formula, symmetry, system, functional, atomic volume [A^3/atom]
NiAl7, I4/mmm, -, MEAM (force field), 15.2
SrBaRu2O6, Fm-3m, at 2 GPa, GGA-PBE, 12.7
CdZn3Se4, P-43m, +1.6% biaxial strain in the (001) plane, MACE-MPA-0 (machine-learned potential), 25.5
CoAl, C2/m, spins ferromagnetic, GGA-PBE, 12.2
PbSi3, P3m1, -, vdW-DF-C09, 24.8
BiNbC2, P63mc, at 0.5 GPa, PBE+D3(BJ), 18.2
LuIn2GaO6, P-6m2, -, rVV10, 13.4
PdTeSe, P3m1, -1% biaxial strain in the (11-20) plane, rev-vdW-DF2, 22.6
In3GaAs3Sb, Pm, -, vdW-DF-C09, 29.0
TiMoCSn, Pmm2, at 3 GPa, GGA-PBEsol, 16.8
Hf2Ta3NbC6, Pm, -1% biaxial strain in the (001) plane, MACE-MPA-0 (machine-learned potential), 11.4
Mg2GeSiO6, R3, R3 order with 12% unlike pairs, rigid-ion Morse (force field), 9.8